Computed values

Within MS2, rock-salt SiC is found to have a density of states within about 0.2 eV of the Fermi energy of 0.111 states/eV per atom.
Within PBE, TaVSi4 in P2 (remark: doubtful: it includes the strain energy of another functional's geometry) is found to have an E_f of -0.44 eV per atom.
Within PBE, Ti3VO8 in Cm, monoclinic is found to have a smallest first-neighbour distance of titanium of 1.857 angstrom and a maximum first-shell bond length around titanium of 2.121 angstrom.
NbSi3C2Ge2 in P3m1, trigonal was studied in PET-MAD-S 1.6 (machine-learned potential), where its modulus of rigidity (Hill average) equals 45.40 GPa, its Hill-averaged Young's modulus equals 120.8 GPa, its elastic stiffness constant C11 equals 172.3 GPa, its elastic stiffness constant C12 equals 70.05 GPa, its elastic stiffness constant C13 equals 87.76 GPa and its elastic stiffness constant C33 equals 266.8 GPa.